* SiO2(101) (α-cristobalite, 4.9 single silanols/nm²), band of the O-H stretch of OH bonded to Si (one mode per cell) at the reacting site after the step O-HfCl3* + H2 → O-HfHCl2* + HCl (earlier: HfCl4 binds at O-H and loses Cl as HCl), simulation cell of 1.6 nm²: r2SCAN+rVV10 (remark: not checked against measurements; the product may have lower forms) infrared intensity (per cell, field normal to the surface) 57 km/mol
* β-Si3N4(0001) with surface densities of 6.0 nm⁻² for NH2 and 6.0 nm⁻² for NH, band of the antisymmetric C-H stretch of CH3 bonded to C (2 modes per cell) at the reacting site after the step N-H* + Ru(EtCp)(dmpd) → N-Ru(EtCp)* + Hdmpd (dmpd = 2,4-dimethylpentadienyl), simulation cell of 1.5 nm²: rev-vdW-DF2 (remark: not checked against measurements; the product may have lower forms) infrared intensity (per cell, field normal to the surface) 7.0 km/mol
* InGaZnO4 (amorphous, surface OH: 6.9 nm⁻²), band of the bend of OH bonded to Ga and In (mixed with the Al-O stretch of O bonded to Al and two Zn; the 3rd highest in wavenumber of 3 such; one mode per cell) at the reacting site after the step O-H* + O-AlCl2* → (O)2AlCl* + HCl (earlier: AlCl3 monomer binds at O-H and loses Cl as HCl), simulation cell of 1.2 nm²: r2SCAN+rVV10 (remark: not checked against measurements; one small patch, and a learned potential made the glass; other bonds also changed, which the equation doesn't show; the product may have lower forms) infrared intensity (per cell, field normal to the surface) 0.0 km/mol
* hydroxylated α-Al2O3(0001), with 15.3 bridging OH per nm², band of the C-C stretch of CH bonded to two C and Ru (mixed with the bend of CH bonded to two C and Ru; the lower in wavenumber of 2 such; 2 modes per cell) at the reacting site after the step O-H* + Ru(EtCp)2 → O-Ru(EtCp)* + EtCpH, 1.4 nm² cell: PBEsol (remark: not checked against measurements; the product may have lower forms; rough, from few k-points) infrared intensity (per cell, summed over both in-plane directions) 0.5 km/mol